Calculations on Cs1 Sc1 Se5 U1 in Cmcm with r2SCAN+rVV10 yield an electron mass (along c) of 4.4 m_e, an electron mass (along a) of 4.6 m_e and an electron mass (along b) of 18 m_e.